DFT results

formula & symmetry & system & functional & result \\
\hline
CaIn2S4 & P-3m1, trigonal & gap: own, wavelength: 589, thickness: 500 & r²SCAN with independent particles and LDA's gap, at 589 nm & refractive index at 589 nm 2.76; birefringence at 589 nm 0.140 \\
zircon-type ScAsO4 & I41/amd & - & r²SCAN with independent particles and HSE06's gap, at 589 nm & refractive index at 589 nm 1.92 \\